Computed values

| Compound | Space group | System | Theory | γ_surf [J m⁻²] |
|---|---|---|---|---|
| (112̄0) ordered In₀.₅Al₀.₅P surface | No. 156 | thickness t = 10.0 Å | r2SCAN | 0.73 |